Relaxed structures from a DFT study of the reaction O-ZrI3* + H2O → O-ZrI2(OH)* + HI (co-reactant's ligand exchange; following O-H* + ZrI4 → O-ZrI3* + HI; the grafted Zr is bonded to one O and one OH of the surface) on α-cristobalite SiO2(101) with 4.9 single silanols per nm²

They can include metastable forms, forms that only their symmetry keeps from distorting, and reference structures, such as a clean host or a free molecule. Many lattices were held, and may come from another functional. Learned potentials proposed many of the starting structures, and made any amorphous part.

A slab (15 H, 3 I, 64 O, 32 Si and 1 Zr atoms), relaxed in r2SCAN+rVV10 with the first 40 atoms held:
115
Lattice="12.8567 0 0 -2.0524 12.6918 0 0 0 22.5" pbc="T T F"
H 7.08 2.814 6
H 3.353 5.987 6
H -0.375 9.16 6
H 8.755 12.333 6
H 1.73 0.184 6.474
H 10.859 3.357 6.474
H 7.132 6.53 6.474
H 3.405 9.703 6.474
O 5.86 1.102 7.332
O 2.133 4.275 7.332
O 11.262 7.448 7.332
O 7.535 10.621 7.332
Si 6.589 2.542 7.355
Si 2.862 5.715 7.355
Si -0.866 8.888 7.355
Si 8.264 12.061 7.355
Si 2.254 0.295 7.843
O 9.267 0.518 7.774
Si 11.383 3.467 7.843
O 5.539 3.691 7.774
Si 7.656 6.64 7.843
O 1.812 6.864 7.774
Si 3.929 9.813 7.843
O 10.941 10.037 7.774
O 0 2.816 7.898
O 9.129 5.989 7.898
O 5.402 9.162 7.898
O 1.675 12.335 7.898
Si 5.232 0.017 8.345
O 2.383 1.84 8.29
Si 1.505 3.19 8.345
O 11.512 5.013 8.29
Si 10.634 6.363 8.345
O 7.785 8.186 8.29
Si 6.907 9.536 8.345
O 4.058 11.358 8.29
O 7.806 2.577 8.414
O 4.078 5.75 8.414
O 0.351 8.923 8.414
O 9.481 12.096 8.414
Si 1.644 8.062 8.845
Si 9.105 1.719 8.858
O 10.409 2.673 8.867
Si 5.378 4.896 8.857
O 6.683 5.847 8.865
O 2.952 9.016 8.869
Si 10.784 11.238 8.855
O -0.773 12.198 8.863
O 5.229 0.656 9.832
O 1.527 3.835 9.818
O 10.65 6.999 9.826
O 6.969 10.169 9.826
O 1.395 7.456 10.319
O 8.906 1.154 10.364
O 5.186 4.365 10.373
O 10.625 10.665 10.356
O 0.061 2.157 11.216
Si 0.842 3.576 11.249
O 5.492 8.483 11.185
Si 4.568 0.413 11.282
O 9.233 5.309 11.252
Si 9.994 6.743 11.275
Si 6.305 9.884 11.261
O 1.722 11.692 11.254
O -0.183 4.777 11.578
O 8.965 7.939 11.617
O 5.263 11.084 11.576
O 3.585 1.628 11.672
Si 1.904 7.646 11.839
Si 9.386 1.337 11.905
Si 5.656 4.569 11.913
Si 11.08 10.877 11.899
O 3.383 7.014 11.996
O 10.865 0.744 12.132
O 7.125 3.953 12.142
O 2.051 9.214 12.198
O -0.309 10.26 12.183
O 9.465 2.893 12.324
Si 4.892 7.488 12.312
O -1.657 12.446 12.27
O 5.758 0.378 12.387
Si 12.413 1.127 12.373
O 2.001 3.602 12.371
Si 8.676 4.3 12.401
O 5.758 6.126 12.35
O 11.163 6.776 12.391
O 7.426 9.884 12.418
Si 1.253 10.606 12.367
Si -0.394 5.884 12.746
Si 5.029 12.21 12.703
O 8.352 0.496 12.841
Si 3.333 2.788 12.786
O 0.893 6.867 12.831
Si 8.78 9.057 12.787
O 10.006 10.11 12.821
O 4.605 3.782 12.854
O 5.011 8.371 13.681
O -0.223 1.84 13.822
O 1.664 11.217 13.815
O 8.874 5.012 13.853
H 4.946 10.428 14.077
O 4.66 11.365 14.099
H 0.639 1.71 14.242
O 2.966 2.157 14.232
H 9.775 5.018 14.207
O -0.738 5.145 14.153
O 8.651 8.364 14.237
H -0.404 4.248 14.279
H 8.512 7.411 14.274
H 4.655 8.052 14.52
H 3.671 2.04 14.889
Zr 2.665 11.634 15.407
I 5.974 1.395 15.889
I 3.551 9.37 16.702
I 0.495 12.145 16.981

A slab (15 H, 3 I, 64 O, 32 Si and 1 Zr atoms), relaxed in r2SCAN+rVV10 with the first 40 atoms held:
115
Lattice="12.8567 0 0 -2.0524 12.6918 0 0 0 22.5" pbc="T T F"
H 7.08 2.814 6
H 3.353 5.987 6
H -0.375 9.16 6
H 8.755 12.333 6
H 1.73 0.184 6.474
H 10.859 3.357 6.474
H 7.132 6.53 6.474
H 3.405 9.703 6.474
O 5.86 1.102 7.332
O 2.133 4.275 7.332
O 11.262 7.448 7.332
O 7.535 10.621 7.332
Si 6.589 2.542 7.355
Si 2.862 5.715 7.355
Si -0.866 8.888 7.355
Si 8.264 12.061 7.355
Si 2.254 0.295 7.843
O 9.267 0.518 7.774
Si 11.383 3.467 7.843
O 5.539 3.691 7.774
Si 7.656 6.64 7.843
O 1.812 6.864 7.774
Si 3.929 9.813 7.843
O 10.941 10.037 7.774
O 0 2.816 7.898
O 9.129 5.989 7.898
O 5.402 9.162 7.898
O 1.675 12.335 7.898
Si 5.232 0.017 8.345
O 2.383 1.84 8.29
Si 1.505 3.19 8.345
O 11.512 5.013 8.29
Si 10.634 6.363 8.345
O 7.785 8.186 8.29
Si 6.907 9.536 8.345
O 4.058 11.358 8.29
O 7.806 2.577 8.414
O 4.078 5.75 8.414
O 0.351 8.923 8.414
O 9.481 12.096 8.414
Si 1.649 8.063 8.85
Si 9.105 1.719 8.857
O 10.408 2.673 8.867
Si 5.379 4.895 8.854
O 6.682 5.849 8.865
O 2.951 9.022 8.866
Si 10.782 11.237 8.857
O -0.774 12.195 8.864
O 5.22 0.66 9.829
O 1.512 3.829 9.821
O 10.653 7.001 9.825
O 6.947 10.197 9.813
O 1.452 7.461 10.335
O 8.904 1.151 10.361
O 5.196 4.343 10.362
O 10.609 10.664 10.36
O 5.46 8.513 11.162
Si 6.257 9.922 11.236
Si 4.54 0.446 11.275
O 0.043 2.173 11.251
Si 0.828 3.593 11.258
O 9.218 5.323 11.251
Si 9.984 6.754 11.268
O 1.673 11.737 11.263
O 3.571 1.68 11.642
O -0.19 4.807 11.575
O 8.953 7.956 11.59
O 5.218 11.118 11.567
Si 9.373 1.341 11.903
Si 5.667 4.574 11.897
Si 1.925 7.691 11.866
Si 11.056 10.871 11.907
O 10.847 0.741 12.145
O 3.406 7.099 12.114
O 7.128 3.95 12.157
O 2.041 9.266 12.193
O -0.333 10.262 12.194
O 9.47 2.9 12.308
O 5.798 6.142 12.273
Si 4.946 7.509 12.335
O -1.689 12.438 12.281
O 5.725 0.418 12.385
Si 12.394 1.128 12.394
O 1.988 3.636 12.377
Si 8.679 4.304 12.402
O 11.143 6.798 12.397
O 7.396 9.938 12.381
Si 1.223 10.644 12.38
Si -0.398 5.919 12.74
Si 8.721 9.076 12.743
Si 4.99 12.242 12.701
O 8.324 0.515 12.835
Si 3.328 2.824 12.775
O 4.596 3.824 12.846
O 0.882 6.909 12.825
O 9.985 10.082 12.83
O 5.165 8.286 13.756
O 1.621 11.257 13.825
O -0.242 1.819 13.852
O 8.915 5.009 13.852
H 4.884 10.482 14.13
O 4.608 11.417 14.1
O 2.985 2.168 14.215
H 9.817 4.955 14.202
O -0.744 5.188 14.151
H 6.037 8.187 14.167
O 8.365 8.352 14.155
H 0.61 1.666 14.284
H -0.345 4.326 14.323
H 8.724 7.47 14.312
H 3.685 2.108 14.884
Zr 2.595 11.726 15.429
I 5.955 1.464 15.91
I 3.518 9.543 16.76
I 0.382 12.267 16.943

A slab (15 H, 3 I, 64 O, 32 Si and 1 Zr atoms), relaxed in r2SCAN+rVV10 with the first 40 atoms held:
115
Lattice="12.8567 0 0 -2.0524 12.6918 0 0 0 22.5" pbc="T T F"
H 7.08 2.814 6
H 3.353 5.987 6
H -0.375 9.16 6
H 8.755 12.333 6
H 1.73 0.184 6.474
H 10.859 3.357 6.474
H 7.132 6.53 6.474
H 3.405 9.703 6.474
O 5.86 1.102 7.332
O 2.133 4.275 7.332
O 11.262 7.448 7.332
O 7.535 10.621 7.332
Si 6.589 2.542 7.355
Si 2.862 5.715 7.355
Si -0.866 8.888 7.355
Si 8.264 12.061 7.355
Si 2.254 0.295 7.843
O 9.267 0.518 7.774
Si 11.383 3.467 7.843
O 5.539 3.691 7.774
Si 7.656 6.64 7.843
O 1.812 6.864 7.774
Si 3.929 9.813 7.843
O 10.941 10.037 7.774
O 0 2.816 7.898
O 9.129 5.989 7.898
O 5.402 9.162 7.898
O 1.675 12.335 7.898
Si 5.232 0.017 8.345
O 2.383 1.84 8.29
Si 1.505 3.19 8.345
O 11.512 5.013 8.29
Si 10.634 6.363 8.345
O 7.785 8.186 8.29
Si 6.907 9.536 8.345
O 4.058 11.358 8.29
O 7.806 2.577 8.414
O 4.078 5.75 8.414
O 0.351 8.923 8.414
O 9.481 12.096 8.414
Si 9.103 1.718 8.855
O 10.409 2.671 8.867
Si 5.381 4.896 8.85
O 6.682 5.851 8.865
Si 1.65 8.064 8.853
O 2.952 9.021 8.866
Si 10.78 11.238 8.856
O -0.774 12.194 8.866
O 5.253 0.669 9.819
O 1.518 3.796 9.841
O 10.66 7.001 9.825
O 6.928 10.196 9.817
O 1.457 7.478 10.346
O 8.882 1.152 10.355
O 5.202 4.336 10.354
O 10.586 10.671 10.357
Si 4.546 0.432 11.244
O 9.243 5.304 11.24
O 5.467 8.511 11.19
O 1.703 11.71 11.198
O 0.03 2.168 11.294
Si 0.85 3.566 11.29
Si 9.997 6.74 11.267
Si 6.258 9.922 11.252
O 3.549 1.654 11.575
O -0.145 4.798 11.606
O 8.956 7.93 11.596
O 5.218 11.111 11.609
Si 9.367 1.331 11.892
Si 5.683 4.564 11.884
Si 1.933 7.703 11.879
Si 11.053 10.856 11.9
O 10.832 0.696 12.096
O 7.147 3.942 12.138
O 3.41 7.099 12.124
O -0.326 10.254 12.134
O 2.051 9.277 12.221
O 9.493 2.886 12.306
O 5.801 6.129 12.27
Si 1.222 10.656 12.342
O -1.701 12.417 12.31
O 5.71 0.434 12.377
Si 12.367 1.099 12.403
O 2.009 3.577 12.42
Si 8.698 4.29 12.392
O 11.157 6.783 12.394
Si 4.952 7.497 12.355
O 7.415 9.934 12.379
Si 3.373 2.766 12.743
Si 8.728 9.056 12.743
Si 4.974 12.259 12.716
O 8.311 0.531 12.837
O 4.612 3.799 12.819
Si -0.378 5.92 12.755
O 0.89 6.923 12.838
O 10.004 10.048 12.831
O 8.925 5.001 13.841
O 5.168 8.242 13.791
O 1.562 11.348 13.762
O 12.551 1.79 13.865
O 4.548 11.509 14.134
O 3.225 1.973 14.153
H 9.822 4.942 14.202
O -0.727 5.198 14.172
H 6.056 8.176 14.174
O 8.363 8.337 14.156
H 4.817 10.581 14.248
H 8.713 7.451 14.311
H -0.318 4.344 14.353
H 0.279 1.353 14.497
H 3.711 2.326 14.913
Zr 2.448 11.986 15.36
I 6.022 1.55 16.047
I 3.23 9.782 16.746
I 0.165 12.555 16.786

A slab (15 H, 3 I, 64 O, 32 Si and 1 Zr atoms), relaxed in r2SCAN+rVV10 with the first 40 atoms held:
115
Lattice="12.8567 0 0 -2.0524 12.6918 0 0 0 22.5" pbc="T T F"
H 7.08 2.814 6
H 3.353 5.987 6
H -0.375 9.16 6
H 8.755 12.333 6
H 1.73 0.184 6.474
H 10.859 3.357 6.474
H 7.132 6.53 6.474
H 3.405 9.703 6.474
O 5.86 1.102 7.332
O 2.133 4.275 7.332
O 11.262 7.448 7.332
O 7.535 10.621 7.332
Si 6.589 2.542 7.355
Si 2.862 5.715 7.355
Si -0.866 8.888 7.355
Si 8.264 12.061 7.355
Si 2.254 0.294 7.843
O 9.266 0.518 7.774
Si 11.383 3.467 7.843
O 5.539 3.691 7.774
Si 7.656 6.64 7.843
O 1.812 6.864 7.774
Si 3.929 9.813 7.843
O 10.942 10.037 7.774
O 0 2.816 7.898
O 9.129 5.989 7.898
O 5.402 9.162 7.898
O 1.675 12.335 7.898
Si 5.232 0.017 8.345
O 2.383 1.84 8.29
Si 1.505 3.19 8.345
O 11.512 5.013 8.29
Si 10.634 6.363 8.345
O 7.785 8.186 8.29
Si 6.907 9.536 8.345
O 4.058 11.358 8.29
O 7.806 2.577 8.414
O 4.078 5.75 8.414
O 0.351 8.923 8.414
O 9.48 12.096 8.414
Si 5.382 4.895 8.846
Si 9.103 1.717 8.855
O 10.409 2.67 8.867
O 6.681 5.852 8.865
Si 1.651 8.065 8.857
O 2.954 9.021 8.865
Si 10.778 11.238 8.854
O -0.773 12.192 8.867
O 5.279 0.693 9.803
O 10.662 7.001 9.825
O 6.899 10.193 9.823
O 1.531 3.77 9.858
O 5.206 4.311 10.339
O 8.886 1.139 10.35
O 1.466 7.499 10.36
O 10.567 10.668 10.351
O 1.785 11.647 11.118
Si 4.573 0.393 11.21
O 9.26 5.293 11.238
O 5.5 8.496 11.242
O 0.031 2.147 11.309
Si 0.875 3.529 11.314
Si 10.013 6.728 11.273
Si 6.27 9.918 11.281
O 3.522 1.57 11.553
O -0.093 4.775 11.648
O 8.972 7.913 11.622
O 5.227 11.092 11.687
Si 9.387 1.316 11.882
Si 5.705 4.526 11.864
Si 1.954 7.706 11.896
Si 11.073 10.84 11.881
O -0.296 10.241 12.047
O 10.843 0.656 12.08
O 7.171 3.906 12.107
O 3.426 7.088 12.124
O 5.723 0.457 12.349
O 9.534 2.873 12.28
O 5.807 6.084 12.258
O 2.072 9.273 12.274
Si 1.243 10.655 12.294
O -1.68 12.395 12.31
Si 12.372 1.068 12.41
Si 8.72 4.265 12.379
O 11.182 6.762 12.389
Si 4.973 7.461 12.383
O 7.459 9.946 12.374
O 2.032 3.488 12.459
Si 3.412 2.688 12.712
Si 4.978 12.285 12.745
O 8.324 0.545 12.841
O 4.638 3.731 12.784
Si -0.352 5.913 12.774
Si 8.757 9.056 12.753
O 10.054 10.02 12.833
O 0.911 6.92 12.852
O 1.502 11.459 13.671
O 8.929 4.954 13.838
O 5.184 8.138 13.844
O 12.551 1.754 13.871
O 3.415 1.86 14.137
H 9.821 4.894 14.209
O -0.713 5.216 14.199
H 6.084 8.114 14.202
O 8.372 8.373 14.178
O 4.474 11.689 14.197
H -0.274 4.387 14.422
H 8.798 7.542 14.414
H 0.156 1.253 14.56
H 4.821 10.862 14.557
H 3.782 2.375 14.879
Zr 2.219 12.331 15.249
I 5.919 1.706 16.254
I 1.865 0.058 16.563
I 2.951 10.198 16.794

A slab (15 H, 3 I, 64 O, 32 Si and 1 Zr atoms), relaxed in r2SCAN+rVV10 with the first 40 atoms held:
115
Lattice="12.8567 0 0 -2.0524 12.6918 0 0 0 25" pbc="T T F"
H 7.08 2.814 6
H 3.353 5.987 6
H -0.375 9.16 6
H 8.755 12.333 6
H 1.73 0.184 6.474
H 10.859 3.357 6.474
H 7.132 6.53 6.474
H 3.405 9.703 6.474
O 5.86 1.102 7.332
O 2.133 4.275 7.332
O 11.262 7.448 7.332
O 7.535 10.621 7.332
Si 6.589 2.542 7.355
Si 2.862 5.715 7.355
Si -0.866 8.888 7.355
Si 8.264 12.061 7.355
Si 2.254 0.295 7.843
O 9.267 0.518 7.774
Si 11.383 3.467 7.843
O 5.539 3.691 7.774
Si 7.656 6.64 7.843
O 1.812 6.864 7.774
Si 3.929 9.813 7.843
O 10.941 10.037 7.774
O 0 2.816 7.898
O 9.129 5.989 7.898
O 5.402 9.162 7.898
O 1.675 12.335 7.898
Si 5.232 0.017 8.345
O 2.383 1.84 8.29
Si 1.505 3.19 8.345
O 11.512 5.013 8.29
Si 10.634 6.363 8.345
O 7.785 8.186 8.29
Si 6.907 9.536 8.345
O 4.058 11.358 8.29
O 7.806 2.577 8.414
O 4.078 5.75 8.414
O 0.351 8.923 8.414
O 9.481 12.096 8.414
Si 1.645 8.063 8.844
Si 9.105 1.718 8.858
O 10.409 2.672 8.866
Si 5.379 4.896 8.856
O 6.683 5.848 8.866
O 2.953 9.016 8.87
Si 10.784 11.238 8.855
O -0.773 12.197 8.864
O 5.231 0.656 9.832
O 1.527 3.835 9.818
O 10.649 7 9.826
O 6.969 10.17 9.826
O 1.394 7.456 10.318
O 8.905 1.151 10.363
O 5.183 4.363 10.371
O 10.625 10.664 10.355
O 0.063 2.155 11.217
O 5.499 8.478 11.185
Si 4.572 0.41 11.282
Si 0.844 3.574 11.25
O 9.239 5.306 11.253
Si 9.996 6.742 11.275
Si 6.308 9.882 11.262
O 1.729 11.688 11.253
O -0.18 4.775 11.582
O 8.966 7.936 11.622
O 5.264 11.079 11.581
O 3.585 1.622 11.674
Si 1.909 7.645 11.836
Si 9.388 1.334 11.903
Si 5.658 4.564 11.909
Si 11.083 10.876 11.898
O 3.387 7.012 11.986
O 10.867 0.739 12.127
O 7.128 3.948 12.133
O 2.057 9.212 12.197
O -0.305 10.258 12.176
O 9.468 2.89 12.323
O 5.761 6.121 12.349
Si 4.895 7.483 12.309
O -1.654 12.444 12.27
O 5.762 0.376 12.388
Si 12.414 1.124 12.371
O 2.004 3.598 12.371
Si 8.677 4.296 12.399
O 11.167 6.777 12.389
O 7.43 9.884 12.418
Si 1.257 10.603 12.366
Si -0.391 5.885 12.747
Si 5.032 12.207 12.706
O 8.355 0.493 12.841
Si 3.335 2.783 12.787
O 0.898 6.867 12.828
Si 8.784 9.056 12.79
O 10.011 10.108 12.821
O 4.608 3.776 12.852
O 5.012 8.364 13.679
O -0.227 1.836 13.821
O 1.667 11.215 13.814
O 8.865 5.008 13.851
H 4.955 10.431 14.087
O 4.663 11.365 14.104
H 0.631 1.698 14.248
O 2.973 2.153 14.235
H 9.764 5.018 14.211
O -0.734 5.152 14.156
O 8.659 8.371 14.244
H -0.394 4.258 14.29
H 8.487 7.424 14.284
H 4.641 8.049 14.514
H 3.681 2.039 14.889
Zr 2.662 11.625 15.411
I 5.968 1.384 15.909
I 3.548 9.357 16.7
I 0.495 12.117 16.994

A slab (17 H, 3 I, 65 O, 32 Si and 1 Zr atoms), relaxed in r2SCAN+rVV10 with the first 40 atoms held:
118
Lattice="12.8567 0 0 -2.0524 12.6918 0 0 0 25" pbc="T T F"
H 7.08 2.814 6
H 3.353 5.987 6
H -0.375 9.16 6
H 8.755 12.333 6
H 1.73 0.184 6.474
H 10.859 3.357 6.474
H 7.132 6.53 6.474
H 3.405 9.703 6.474
O 5.86 1.102 7.332
O 2.133 4.275 7.332
O 11.262 7.448 7.332
O 7.535 10.621 7.332
Si 6.589 2.542 7.355
Si 2.862 5.715 7.355
Si -0.866 8.888 7.355
Si 8.264 12.061 7.355
Si 2.254 0.295 7.843
O 9.267 0.518 7.774
Si 11.383 3.467 7.843
O 5.539 3.691 7.774
Si 7.656 6.64 7.843
O 1.812 6.864 7.774
Si 3.929 9.813 7.843
O 10.941 10.037 7.774
O 0 2.816 7.898
O 9.129 5.989 7.898
O 5.402 9.162 7.898
O 1.675 12.335 7.898
Si 5.232 0.017 8.345
O 2.383 1.84 8.29
Si 1.505 3.19 8.345
O 11.512 5.013 8.29
Si 10.634 6.363 8.345
O 7.785 8.186 8.29
Si 6.907 9.536 8.345
O 4.058 11.358 8.29
O 7.806 2.577 8.414
O 4.078 5.75 8.414
O 0.351 8.923 8.414
O 9.481 12.096 8.414
Si 1.65 8.062 8.849
Si 9.107 1.721 8.853
O 10.407 2.677 8.865
Si 5.378 4.89 8.851
O 6.677 5.851 8.866
O 2.953 9.021 8.866
Si 10.786 11.237 8.862
O -0.775 12.2 8.862
O 5.212 0.666 9.825
O 1.509 3.872 9.799
O 10.64 7.016 9.82
O 6.919 10.187 9.821
O 5.192 4.294 10.342
O 1.461 7.446 10.33
O 8.924 1.151 10.357
O 10.649 10.667 10.372
O 0.052 2.231 11.23
Si 0.818 3.659 11.234
Si 4.533 0.498 11.279
O 9.142 5.413 11.255
Si 9.952 6.817 11.262
O 5.422 8.599 11.28
Si 6.236 10 11.264
O 1.667 11.793 11.319
O -0.212 4.865 11.543
O 3.562 1.741 11.609
O 8.955 8.051 11.576
O 5.23 11.232 11.557
Si 9.406 1.406 11.886
Si 5.659 4.552 11.873
Si 1.911 7.715 11.862
Si 11.084 10.918 11.921
O 2.038 9.297 12.125
O 10.87 0.803 12.164
O 9.509 2.978 12.226
O 7.12 3.939 12.16
O 5.796 6.138 12.155
O 3.383 7.106 12.153
O -1.67 12.497 12.241
O 1.988 3.736 12.341
Si 4.934 7.479 12.342
O -0.315 10.323 12.28
O 5.729 0.509 12.377
Si 12.423 1.188 12.383
Si 8.665 4.346 12.386
O 11.108 6.837 12.396
O 7.39 10.027 12.394
Si 1.257 10.677 12.43
Si -0.426 5.961 12.722
Si 8.718 9.16 12.738
Si 5.006 12.361 12.692
O 8.344 0.626 12.842
Si 3.291 2.871 12.752
O 0.849 6.958 12.821
O 9.988 10.154 12.84
O 4.585 3.842 12.851
O -0.183 1.88 13.833
O 8.9 5.002 13.855
O 5.142 8.056 13.864
O 1.738 11.223 13.878
O -0.765 5.211 14.126
O 8.326 8.435 14.142
O 4.685 11.584 14.122
H 0.726 1.844 14.172
O 2.835 2.216 14.157
H 9.805 4.955 14.198
H 6.04 8.204 14.203
H -0.367 4.347 14.288
H 8.781 7.624 14.392
H 3.822 8.572 14.669
H 5.421 11.366 14.731
H 3.486 1.818 14.767
O 2.933 8.896 14.982
Zr 2.806 11.115 15.523
H 2.711 8.373 15.764
I 5.106 1.068 16.4
I 5.169 10.301 17.029
I 0.87 10.324 17.296

A slab (17 H, 3 I, 65 O, 32 Si and 1 Zr atoms), relaxed in r2SCAN+rVV10 with the first 40 atoms held:
118
Lattice="12.8567 0 0 -2.0524 12.6918 0 0 0 25" pbc="T T F"
H 7.08 2.814 6
H 3.353 5.987 6
H -0.375 9.16 6
H 8.755 12.333 6
H 1.73 0.184 6.474
H 10.859 3.357 6.474
H 7.132 6.53 6.474
H 3.405 9.703 6.474
O 5.86 1.102 7.332
O 2.133 4.275 7.332
O 11.262 7.448 7.332
O 7.535 10.621 7.332
Si 6.589 2.542 7.355
Si 2.862 5.715 7.355
Si -0.866 8.888 7.355
Si 8.264 12.061 7.355
Si 2.254 0.295 7.843
O 9.267 0.518 7.774
Si 11.383 3.467 7.843
O 5.539 3.691 7.774
Si 7.656 6.64 7.843
O 1.812 6.864 7.774
Si 3.929 9.813 7.843
O 10.941 10.037 7.774
O 0 2.816 7.898
O 9.129 5.989 7.898
O 5.402 9.162 7.898
O 1.675 12.335 7.898
Si 5.232 0.017 8.345
O 2.383 1.84 8.29
Si 1.505 3.19 8.345
O 11.512 5.013 8.29
Si 10.634 6.363 8.345
O 7.785 8.186 8.29
Si 6.907 9.536 8.345
O 4.058 11.358 8.29
O 7.806 2.577 8.414
O 4.078 5.75 8.414
O 0.351 8.923 8.414
O 9.481 12.096 8.414
Si 1.651 8.062 8.85
Si 9.107 1.721 8.852
O 10.408 2.677 8.865
Si 5.377 4.891 8.85
O 6.679 5.849 8.865
O 2.951 9.024 8.867
Si 10.783 11.239 8.853
O -0.773 12.196 8.865
O 5.238 0.672 9.824
O 1.531 3.843 9.816
O 10.632 7.012 9.825
O 6.916 10.169 9.828
O 5.178 4.295 10.337
O 1.462 7.454 10.334
O 8.932 1.141 10.353
O 10.614 10.665 10.356
O 0.074 2.187 11.233
O 1.732 11.714 11.234
Si 4.564 0.444 11.269
Si 0.859 3.605 11.258
O 9.204 5.364 11.275
Si 9.989 6.779 11.286
O 5.448 8.547 11.304
Si 6.261 9.942 11.28
O 3.566 1.651 11.643
O -0.159 4.814 11.584
O 8.972 7.987 11.647
O 5.254 11.172 11.6
Si 9.434 1.375 11.877
Si 5.687 4.524 11.858
Si 1.955 7.666 11.862
Si -1.751 10.894 11.885
O 10.894 0.746 12.134
O 7.148 3.877 12.073
O 3.421 7.045 12.114
O -0.29 10.259 12.146
O 9.548 2.939 12.241
O 5.83 6.094 12.193
O 2.088 9.244 12.188
O -1.621 12.462 12.242
Si 1.267 10.624 12.341
O 5.74 0.439 12.389
Si 12.441 1.139 12.375
O 2.019 3.631 12.381
Si 8.676 4.295 12.381
O 11.17 6.804 12.39
Si 4.965 7.441 12.4
O 7.441 9.985 12.384
Si -0.378 5.925 12.747
Si 5.041 12.326 12.704
O 8.368 0.602 12.833
Si 3.348 2.801 12.777
O 4.636 3.777 12.837
O 0.9 6.919 12.832
Si 8.776 9.149 12.758
O 10.042 10.141 12.842
O -0.19 1.816 13.838
O 1.655 11.247 13.791
O 8.794 4.93 13.866
O 5.299 7.961 13.889
H 0.696 1.734 14.219
O 2.987 2.159 14.22
H 9.68 5.081 14.221
O -0.71 5.201 14.162
O 4.734 11.6 14.167
H -0.37 4.31 14.307
O 8.585 8.525 14.259
H 7.837 7.92 14.364
H 4.727 8.568 14.407
H 5.529 11.396 14.718
H 3.692 1.886 14.829
H 8.083 9.883 15.357
Zr 2.755 11.181 15.38
O 3.788 9.5 15.562
H 3.551 8.843 16.227
I 7.509 11.189 16.191
I 5.456 0.969 16.528
I 0.837 10.447 17.201

A slab (17 H, 3 I, 65 O, 32 Si and 1 Zr atoms), relaxed in r2SCAN+rVV10 with the first 40 atoms held:
118
Lattice="12.8567 0 0 -2.0524 12.6918 0 0 0 25" pbc="T T F"
H 7.08 2.814 6
H 3.353 5.987 6
H -0.375 9.16 6
H 8.755 12.333 6
H 1.73 0.184 6.474
H 10.859 3.357 6.474
H 7.132 6.53 6.474
H 3.405 9.703 6.474
O 5.86 1.102 7.332
O 2.133 4.275 7.332
O 11.262 7.448 7.332
O 7.535 10.621 7.332
Si 6.589 2.542 7.355
Si 2.862 5.715 7.355
Si -0.866 8.888 7.355
Si 8.264 12.061 7.355
Si 2.254 0.295 7.843
O 9.267 0.518 7.774
Si 11.383 3.467 7.843
O 5.539 3.691 7.774
Si 7.656 6.64 7.843
O 1.812 6.864 7.774
Si 3.929 9.813 7.843
O 10.941 10.037 7.774
O 0 2.816 7.898
O 9.129 5.989 7.898
O 5.402 9.162 7.898
O 1.675 12.335 7.898
Si 5.232 0.017 8.345
O 2.383 1.84 8.29
Si 1.505 3.19 8.345
O 11.512 5.013 8.29
Si 10.634 6.363 8.345
O 7.785 8.186 8.29
Si 6.907 9.536 8.345
O 4.058 11.358 8.29
O 7.806 2.577 8.414
O 4.078 5.75 8.414
O 0.351 8.923 8.414
O 9.481 12.096 8.414
Si 5.381 4.896 8.842
Si 10.774 11.237 8.849
Si 9.105 1.721 8.852
O 10.412 2.671 8.865
O 6.683 5.849 8.865
Si 1.651 8.063 8.853
O 2.952 9.023 8.866
O -0.773 12.188 8.87
O 5.247 0.64 9.842
O 1.538 3.783 9.847
O 10.694 7.011 9.817
O 6.936 10.172 9.824
O 5.189 4.319 10.336
O 1.471 7.463 10.343
O 10.516 10.665 10.336
O 8.894 1.172 10.355
O 9.304 5.294 11.221
Si 4.642 0.392 11.319
Si 0.922 3.544 11.316
Si 10.054 6.729 11.265
O 5.485 8.525 11.265
Si 6.302 9.924 11.284
O 1.792 11.674 11.295
O 0.15 2.119 11.356
O 8.997 7.896 11.607
O 5.309 11.142 11.634
O 3.636 1.6 11.707
O -0.098 4.745 11.651
Si 5.761 4.538 11.832
Si 11.071 10.781 11.848
Si 9.432 1.34 11.873
Si 1.987 7.646 11.869
O -0.305 10.141 11.898
O 10.895 0.669 12.007
O 7.221 3.878 11.999
O 3.464 7.026 12.069
O 5.896 6.1 12.22
O 2.098 9.218 12.242
O 9.596 2.891 12.313
Si 8.752 4.267 12.35
Si 1.2 10.555 12.301
O -1.652 12.329 12.318
O 5.814 0.399 12.431
Si 12.422 1.016 12.39
O 2.101 3.572 12.427
O 11.219 6.752 12.385
Si 4.999 7.437 12.367
O 7.487 9.91 12.38
Si 3.465 2.794 12.787
O 4.735 3.782 12.824
Si -0.326 5.888 12.783
O 0.962 6.863 12.84
Si 8.778 9.016 12.761
O 10.085 9.967 12.833
Si 5.098 12.245 12.798
O 8.399 0.583 12.853
O 8.966 4.914 13.827
O 1.228 11.166 13.802
O 12.608 1.531 13.931
O 5.288 7.992 13.867
H 8.662 5.817 13.992
H 12.396 2.447 14.149
O -0.57 5.156 14.212
O 8.511 8.252 14.172
H 4.729 8.687 14.241
O 4.931 11.431 14.183
O 3.289 2.218 14.309
H 7.596 8.305 14.482
H 11.398 5.25 14.574
H 4.093 2.105 14.84
H 4.554 11.863 14.962
H 2.294 1.151 15.053
H 0.911 0.431 15.171
O 1.828 0.39 15.495
Zr 0.99 11.208 15.689
I 2.541 8.981 16.26
I -1.423 10.088 16.368
I 4.93 0.338 16.777
